Computed values

| Crystal | Symmetry | Method | Remark | E_f [eV/atom] |
|---|---|---|---|---|
| Ni6CuAu | P2/m | r2SCAN | - | 0.10 |
| KZnInCl6 | P312 | PBEsol | - | -1.39 |
| Cu4 Mg1 P2 | No. 166 | WC | doubtful: it includes the strain energy of another functional's geometry | -0.19 |
| Fe1 Mg1 Se1 | No. 164 | r²SCAN+D3(BJ) | - | -0.34 |
| Mg2 Pd3 Pt9 Sc2 | No. 139 | r²SCAN+SOC | doubtful: it includes the strain energy of another functional's geometry | -0.80 |
| Hf1 S6 Sn1 Ta1 | No. 156 | rev-vdW-DF2 | - | -1.10 |
| Ba2 O3 Pd1 | No. 71 | r2SCAN | - | -2.24 |
| Al3 As2 Sb1 | No. 164 | HSE06 | - | -0.20 |
| PtCu5Al6 | Cmmm | r2SCAN | - | -0.36 |
| Ag3 F1 S3 Te1 | No. 160 | HSE06 | - | -0.37 |
| Mn1 Pt9 Zr2 | No. 123 | r2SCAN | - | -0.93 |
| Ag2 Al4 Cu1 Ir1 | No. 156 | PBEsol | - | -0.29 |
| Co1 Cu1 Ir1 Ti1 | No. 216 | PBEsol | - | -0.28 |
| Co1 Ru3 | No. 44 | r2SCAN | - | 0.14 |
| Fe1 La2 Mg1 O6 | No. 12 | WC | doubtful: it includes the strain energy of another functional's geometry | -2.96 |
| Hf1 Nb1 S2 Te2 | No. 156 | HSE06 | doubtful: it includes the strain energy of another functional's geometry | -1.03 |